DD-PBE0 on HSE06 geometries predicts that N on O's site next to N on O's site in α-Al2O3 (R-3c) (charge +2, spin 1, about C1 symmetry, nucleus: Al with 5 O at 1.83 to 1.98 Å and 1 N at 2.12 Å, 2.9 Å from the atom with the most spin) has a quadrupole coupling eQVzz/h of ²⁷Al of 5.19 MHz and a net spin on the atom (in its Voronoi cell) of 0.033 electrons.